## Ga<sub>2</sub>ZnAu<sub>3</sub> (space group Pmmn)
DFT (r2SCAN) results
stiffness matrix element C<sub>11</sub>: 111 GPa
stiffness matrix element C<sub>12</sub>: 85.8 GPa
stiffness matrix element C<sub>13</sub>: 78.6 GPa
stiffness matrix element C<sub>22</sub>: 108 GPa
stiffness matrix element C<sub>23</sub>: 80.1 GPa
stiffness matrix element C<sub>33</sub>: 244 GPa